Calculated properties

| Compound | Space group | System | Theory | Result |
|---|---|---|---|---|
| Ge2CO2 | I-4m2 | sheet, layer count 5 | r2SCAN+D3(BJ) | energy of cleavage 0.47 J/m^2 |
| Ge3Si | P1 | Ga dopant on a Ge site (site 1 of 9), substitution level 1/18 | r2SCAN | unit-cell parameter a 3.972 Å; lattice parameter b 6.840 Å; c-axis length 10.52 Å; doped-site bond distance d_avg, averaged over the 4 nearest neighbours 2.408 Å; relative change in mean atomic volume 0.167 % |